Simulation summary

orthorhombic barium samarium selenide (BaSm$_{2}$Se$_{4}$) in Pnma, no. 62, (001) surface by r2SCAN+rVV10 → surface energy per unit area 0.68 J/m2